DFT results

- aluminium arsenide (AlAs), (110) slab, 18.2 Å film: DFT (PBEsol) VBM depth below vacuum 5.35 eV [experiment: AlAs (F-43m): ionisation energy 6 eV]
- orthorhombic Zn4CdMgS4Se2 (space group C222): DFT (PBE) E_form -0.83 eV atom⁻¹
- trigonal Zr2SSe2Te (space group P3m1), Ta_Zr center (6-fold site), 1 in 8: HSEsol (remark: doubtful) net μ_spin per cell 0.499 Bohr magnetons, maximum spin magnetic moment on a single atom 0.075 Bohr magnetons
- rock salt stannous selenide, Bi_Sn center, 12.5% Bi: DFT (PBEsol) lattice parameter along the a axis 5.967 Å, mean dopant–neighbour distance over the 6 closest atoms 2.992 Å, change in average atomic volume 0.780 %
- hexagonal cadmium monosulfide (CdS) (space group P6_3mc), I_S center (site 2 of 4), 1 in 24: DFT (r2SCAN) (remark: doubtful: it includes the strain energy of another functional's geometry) energy of substitution 1.45 eV
- NbMoSe4 (space group P-6m2), Sb substituting for Se (next to 3 Nb), 1 in 16: PBE+D3(BJ) lattice parameter along the a axis 3.311 Å, length of lattice vector c 12.95 Å, mean dopant–neighbour distance over the 3 closest atoms 2.920 Å, change in average atomic volume 0.334 %
- rhombohedral Al2Zn3S6 (space group R3), N_S center (site 3 of 4), 1 in 18: DFT (r2SCAN) net μ_spin per cell 1.001 Bohr magnetons, maximum spin magnetic moment on a single atom 0.605 Bohr magnetons
- orthorhombic copper germanium selenide(100) slab (space group Imm2), 8.1 Å film: DFT (PBE) ⟨dNN⟩ 2.380 Å, separation of the film's two opposite outermost atomic planes 6.563 Å, minimum nearest-neighbour distance 2.352 Å